{"compound": "NbTiMg", "space_group": "No. 129", "method": "r2SCAN", "reflectivity (450 nm) [%]": 56, "reflectivity (550 nm) [%]": 55, "reflectivity (633 nm) [%]": 69, "reflectivity (650 nm) [%]": 69}
{"compound": "Al8Cu4Lu", "space_group": "No. 139", "method": "r2SCAN", "reflectivity (450 nm) [%]": 67, "reflectivity (550 nm) [%]": 66, "reflectivity (633 nm) [%]": 65, "reflectivity (650 nm) [%]": 65}
{"compound": "MoTa4", "space_group": "No. 139", "method": "r2SCAN", "reflectivity (450 nm) [%]": 49, "reflectivity (550 nm) [%]": 49, "reflectivity (633 nm) [%]": 49, "reflectivity (650 nm) [%]": 49}
{"compound": "V5Mo4Au", "space_group": "P4/mmm", "method": "r2SCAN", "reflectivity (450 nm) [%]": 56, "reflectivity (550 nm) [%]": 60, "reflectivity (633 nm) [%]": 61, "reflectivity (650 nm) [%]": 62}
{"compound": "CaCu2Sb2", "space_group": "P4/nmm", "method": "r2SCAN", "reflectivity (450 nm) [%]": 51, "reflectivity (550 nm) [%]": 44, "reflectivity (633 nm) [%]": 36, "reflectivity (650 nm) [%]": 34}
{"compound": "In2Ni4Ca", "space_group": "No. 140", "method": "r2SCAN", "reflectivity (450 nm) [%]": 43, "reflectivity (550 nm) [%]": 52, "reflectivity (633 nm) [%]": 53, "reflectivity (650 nm) [%]": 54}
{"compound": "SrLa2Rh2", "space_group": "C2/m", "method": "r2SCAN", "reflectivity (450 nm) [%]": 47, "reflectivity (550 nm) [%]": 44, "reflectivity (633 nm) [%]": 47, "reflectivity (650 nm) [%]": 47}
{"compound": "Pt2Mg3", "space_group": "No. 164", "method": "r2SCAN", "reflectivity (450 nm) [%]": 61, "reflectivity (550 nm) [%]": 58, "reflectivity (633 nm) [%]": 60, "reflectivity (650 nm) [%]": 61}
{"compound": "Au8Ag3Sr", "space_group": "No. 160", "method": "r2SCAN", "reflectivity (450 nm) [%]": 53, "reflectivity (550 nm) [%]": 55, "reflectivity (633 nm) [%]": 69, "reflectivity (650 nm) [%]": 71}
{"compound": "Pd5Sc6Si", "space_group": "No. 65", "method": "r2SCAN", "reflectivity (450 nm) [%]": 26, "reflectivity (550 nm) [%]": 38, "reflectivity (633 nm) [%]": 53, "reflectivity (650 nm) [%]": 56}
{"compound": "Ba2PdAu3In4", "space_group": "P-4m2", "method": "r2SCAN", "reflectivity (450 nm) [%]": 54, "reflectivity (550 nm) [%]": 68, "reflectivity (633 nm) [%]": 72, "reflectivity (650 nm) [%]": 72}
{"compound": "BiIn2Mg9", "space_group": "No. 123", "method": "r2SCAN", "reflectivity (450 nm) [%]": 78, "reflectivity (550 nm) [%]": 78, "reflectivity (633 nm) [%]": 77, "reflectivity (650 nm) [%]": 77}